Computed values

CsRbSnBrCl3I2 (#5) was studied in SevenNet-0 (machine-learned potential) (remark: doubtful: the cell and its end members may not have kept one structure), where its ΔE_mix vs. Fmm2 Cs2SnBrCl3I2 and Fmm2 Rb2SnBrCl3I2 equals -3.047 meV/atom.